DFT results

Crystal & Space group & Method & Result \\
\hline
Mn13Ge2I24 & P-3 & r2SCAN+U+rVV10 & density 5.02 g/cm³; energy above competing phases 112 meV/atom \\
SbTe5 & C222_1 & r2SCAN+rVV10 & density 5.99 g/cm³; energy above competing phases 40 meV/atom; cohesive energy 2.57 eV/atom \\
Zr3GeN & Cmcm & r²SCAN & density 7.09 g/cm³; energy above competing phases -38 meV/atom; cohesive energy 6.45 eV/atom; states at Fermi level 0.44 per eV per atom \\
Rh3Sn & Pm-3m & r²SCAN & density 11.75 g/cm³; energy above competing phases 44 meV/atom; cohesive energy 5.14 eV/atom; states at Fermi level 0.89 per eV per atom \\